Simulation summary

O vacancy with added Cl near the amorphous SiO2/amorphous InGaZnO4 interface (0.8 Å from interface 1 on the amorphous InGaZnO4 side) was studied in HISS (remark: one site in one model; not checked against measurements), where its dissociation energy for release of a free Cl atom, defect charge q = +1 in both initial and final states equals 4.44 eV.